Computed values

Task: estimate the HSE06@PBE result for a (11-20) film of ZnSiCS (about 8 Å thick, orientation given in the ordered crystal's axes, with tellurium in place of the outermost sulfur).
Answer: calculated min. direct gap 1.470 eV

Q: What does PBE0@PBE give for neutral Ge on the Si site (site 2 of 5) in Si5GeN8 (#6) (cell size N_atoms = 42)?
A: The calculated largest E_g near the Fermi energy is 6.220 eV and the calculated energy gap between occupied and unoccupied states is 6.220 eV.

Q: What does PET-OMat-S (machine-learned potential) give for neutral S on the Te site (site 1 of 2) in Pb4SSeTe2 (#25) (pure-element reservoirs, 32-atom supercell)?
A: The formation energy E_f is -0.2 eV.

Task: estimate the HSE06@PBE result for the (010) face of Ge2SiN4 (#11) (slab thickness = 6.0 Å).
Answer: ionisation energy 7.0 eV